DFT results

With DFT-LDA, we obtain for Hf_Pu in Ga6Pu (P4/nbm, no. 125) (site fraction 1/4) (remark: not the ground state) a density of states within about 0.4 eV of the Fermi level of 0.926 states/eV per atom, a spin polarisation near the Fermi level of 71.86 %, a net spin moment of the cell of 16.22 μB and a largest spin moment on one atom of 4.949 μB.